DFT results

With DFT-r2SCAN, we obtain for diffusion of interstitial In in ruthenium monosilicide in Pm-3m, No. 221 a magnetic moment of In in the lowest-energy state of 0 μ_B, a ground-state relaxation volume of 31.9 Å³, a shortest In-Ru distance in the lowest-energy state of 2.65 Å and a shortest In-Si distance in the lowest-energy state of 2.75 Å.